Simulation summary

Mg2Zn3CdO6 (P1) | r2SCAN meta-GGA | hole eff. mass (directional harmonic avg.) 0.904 m_e | maximum zone-centre phonon frequency ω$_{max}$ of the modelled cell 567.5 cm-1 | E$_{mix}$ (ref. MgZn$_{2}$O$_{3}$ and MgCd$_{2}$O$_{3}$, both Cc) 11.29 meV/atom
LaRu2P2 (Fmmm) | r²SCAN-L | V/N 17.9 Å³/atom